Calculated properties

| formula | space group | functional | mean Bader effective charge QB of La [e] | mean Bader effective charge QB of Co [e] | mean Bader effective charge QB of Pt [e] |
|---|---|---|---|---|---|
| La6CoPt2 | No. 14 | r2SCAN meta-GGA | 0.95 | -1.53 | -2.08 |